Computed values

## P63/mmc Ti(0001) on I-42m Zr3GeO8(101)
r²SCAN+rVV10 results
shortest interatomic distance across the interface: 2.01 Å
interface dipole: 1.73 eV

## Fd-3m C(111) on P63mc ZnS(0001)A [4H polytype]
r²SCAN+rVV10 results
shortest interatomic distance across the interface: 1.90 Å

## I4/mcm TiSb₂(110)/I4₁/amd ZrSiO₄(110) stack
r²SCAN+rVV10 results
shortest interatomic distance across the interface: 2.01 Å
interface dipole: 0.15 eV

## Pm3̄m ScAl₃(100)/Pnma Sb₂S₃(100) stack
r²SCAN+rVV10 results
shortest interatomic distance across the interface: 2.23 Å
interface dipole: -1.06 eV

## P4₂/mnm CrO₂(110)/I4̄2d CuGaSe₂(101) stack
r²SCAN+rVV10 results
shortest interatomic distance across the interface: 1.91 Å
interface dipole: 1.13 eV

## P6₃/mmc Nb₂AlC(101̄0)/I4₁/a NbO₂(100) stack
r²SCAN+rVV10 results
shortest interatomic distance across the interface: 1.93 Å
interface dipole: 0.44 eV

## R-3c LaAlO3(01-12) on Fm-3m CaO(100)
r²SCAN+rVV10 results
shortest interatomic distance across the interface: 2.29 Å

## Im-3m Li(110) on Imma Zn2SnO4(010) [spinel (110)]
r²SCAN+rVV10 results
shortest interatomic distance across the interface: 1.84 Å
interface dipole: -0.83 eV

## R3̄m Bi(0001)/I4/mmm Ca₄P₂O(101) stack
r²SCAN+rVV10 results
shortest interatomic distance across the interface: 2.85 Å
interface dipole: 1.69 eV

## R3̄c Ga₂O₃(0001)/P4₁2₁2 SiO₂(101) stack
r²SCAN+rVV10 results
shortest interatomic distance across the interface: 1.60 Å
interface dipole: -2.97 eV

## P6/mmm MgB₂(0001)/P4₂/mnm MnF₂(100) stack
r²SCAN+rVV10 results
shortest interatomic distance across the interface: 1.95 Å
interface dipole: 0.72 eV

## Pnnm PtGe₂(110)/Pm3̄m SrTiO₃(100) stack
r²SCAN+rVV10 results
shortest interatomic distance across the interface: 1.88 Å
interface dipole: 2.85 eV

## Pm3̄m ScRh₃(111)/P3̄m1 SnS₂(0001) stack
r²SCAN+rVV10 results
shortest interatomic distance across the interface: 2.24 Å
interface dipole: -1.15 eV

## P4/nmm SnO(001) on R-3c LaAlO3(01-12)
r²SCAN+rVV10 results
shortest interatomic distance across the interface: 2.26 Å

## P4/nmm HfSiS(001)/I4/mmm Rb₂HgO₂(001) stack
r²SCAN+rVV10 results
shortest interatomic distance across the interface: 3.36 Å
interface dipole: 1.95 eV

## I4/mcm CuAl₂(211)/Fm3̄m CaF₂(111) stack
r²SCAN+rVV10 results
shortest interatomic distance across the interface: 1.86 Å
interface dipole: 1.48 eV